compound  symmetry  theory  remark  E_f [eV/atom]  experimental value
cubic Pd2Si  Fm-3m  PET-OMat-S (machine-learned potential)  -  -0.64  Pd2Si (P-62m): formation enthalpy = -240 kJ/mol (298 K)
rhombohedral Pb4SnS4Te  R3m  PET-OMAD-S (machine-learned potential)  -  -0.49  -
hexagonal Hf2Cr3Ir  P6_3/mmc  LDA  -  -0.38  -
rhombohedral CrTi2ZrN4  R3m  HSE06  doubtful: it includes the strain energy of another functional's geometry  -1.50  -
CuClI  P-1  PBEsol  -  -0.44  -
Sr3IrN3  P63/m  PBEsol  -  -0.60  -
WPtNi2  I-4m2  HSE06  doubtful: it includes the strain energy of another functional's geometry  -0.12  -
monoclinic NaRuO3  C2/m  RPA@r2SCAN  -  -1.17  -
orthorhombic Ti6Ir5  Cmmm  PET-OMat-S (machine-learned potential)  -  -0.76  -
monoclinic Cd4HgS2TeSe2  Cm  PBEsol  -  -0.45  -
Sr9Sn3O2  P-3m1  PBEsol  -  -1.23  -
trigonal Co2In3  P-3m1  r²SCAN  -  0.10  -
monoclinic ZrPtSSe3  Pm  PET-OMAD-S+D3(BJ) (machine-learned potential)  -  -0.84  -
Mo2Si3C5  Imm2  r2SCAN+SOC  doubtful: it includes the strain energy of another functional's geometry  0.26  -
Ti3N4  Pnma  PBEsol  -  -1.49  -
CsScCdBr6  P312  HSE06  doubtful: it includes the strain energy of another functional's geometry  -1.71  -